Computed values

* Zr2ZnIn [I4/mmm]: DFT (PBEsol) bulk modulus K 107 GPa
* spinel Mg2VO4, palladium substituting for vanadium (Pd_V), on 1 of 4 sublattice sites: HSE06 hybrid DFT (remark: doubtful: the result may owe much to the strain of another method's geometry) density of states within about 0.4 eV of the Fermi energy 0.068 states/eV per atom
* magnesium osmium oxide (MgOsO4) [P2/c]: r2SCAN meta-GGA mean Os–neighbor distance (6 nearest neighbors) 1.924 Å
* Li3Lu3Se5S [Cm]: PET-MAD-S 1.6 (machine-learned potential) volume 21.6 A^3/atom